crystal  system  theory  remark  result
α-cristobalite SiO2(101) with 4.9 single silanols per nm²  band of the Zr-O stretch of OH bonded to Zr (mixed with the bend of OH bonded to Zr; 2 modes per cell) at the reacting site before the step Zr-O-H* + HfCl4 → Zr-O-HfCl3* + HCl (earlier: ZrCl4 binds at O-H and loses Cl as HCl, then H2O replaces the grafted group's Cl with OH, releasing HCl (three times)), 1.6 nm² cell  r2SCAN+rVV10  -  average bond length for the stretching mode 2.034 Å; Cartesian IFC between the bonded atoms in the bond direction 13.4 eV/Å²
hydroxylated (-111) surface of monoclinic HfO2, with 2.3 terminal and 2.3 bridging OH per nm², after 4.6 OH per nm² have been exchanged for Cl  one impact of a neutral 25 eV Ar atom, incident along the normal, on a line that passes 0.71 Å from Cl 1.5 Å above the top and 0.86 Å from Hf 0.8 Å below the top, slab at 0 K, depths below the host's highest atom, negative above it  r2SCAN molecular dynamics  one trajectory, not a mean  instantaneous slab kinetic energy (t = 219.7 fs) 6.00 eV